Computed values

BaCoSO (Cmcm) was studied in DFT-PBEsol, where its distance from sulfur to the furthest atom in its first coordination sphere equals 2.263 Å.

Within DFT-PBE, a two-dimensional crystal of FeCoO$_4$ (+3% biaxial strain in its plane) is found to have a density of electronic states g(E) within roughly 0.2 eV on either side of the Fermi level of 0.558 states/eV per atom, a DOS spin polarization near E$_F$ of -84.62 % and a largest atomic spin magnetic moment of 1.986 Bohr magnetons.

monoclinic TaNbO$_5$ (Pm, No. 6) (at 12 GPa) was studied in RPBE, where its calculated smallest valence-to-conduction band gap at the same k-point equals 2.893 eV.

trigonal ordered NbS$_{0.5}$SeTe$_{0.5}$ (P3m1, No. 156) (on the lattice of Mo2SSe2Te) was studied in DFT-PBE, where its density of electronic states g(E) within roughly 0.2 eV on either side of the Fermi level equals 1.149 states/eV per atom.

L12 MgAg$_3$ (+0.5% biaxial strain in the (001) plane) was studied in EAM (force field) (remark: without LO-TO splitting), where its maximum zone-center phonon frequency (no LO-TO splitting) equals 276 1/cm.

Within LAK, Pb2HfTiO6 (R3m) is found to have a hole effective mass m$_h$* harmonically averaged over directions of 0.707 m0 and an energy relative to the P4/mmm phase of -27.24 meV per atom.

monoclinic ordered Ga$_{0.5}$Al$_{0.5}$P$_{0.75}$As$_{0.25}$ (Pm, No. 6) (+1.2% biaxial strain in the (100) plane) was studied in PET-OMAD-S (machine-learned potential), where its mean atomic volume equals 21.3 Å3/atom.

trigonal Hf$_6$CN$_5$ (P-3m1, No. 164) (+0.5% uniaxial strain along [1-100]) was studied in DFT (r2SCAN), where its mean atomic volume equals 11.7 Å3/atom.